Simulation summary

Crystal; Symmetry; Method; Remark; Heat of formation [eV atom⁻¹]
SrAu2MgGe; Imm2, #44; LDA; doubtful: it includes the strain energy of another functional's geometry; -0.57
PtGeTe; P2_13, #198; r2SCAN+SOC; -; -0.46
Cs2NaAsCl6; Fm-3m, #225; MACE-MPA-0 (machine-learned potential); -; -1.59
ZrCu5Sb; P4/mmm; AM05; -; 0.15
Ta2Ga; I4/mmm, #139; optB86b-vdW; -; -0.12
BeAu2SiTe4; I-4, #82; PET-OMat-S (machine-learned potential); -; -0.11
AgTlSe2O8; C2/m, #12; PBEsol; -; -0.60
MgLa3N; Pm-3m, #221; TM; -; -0.66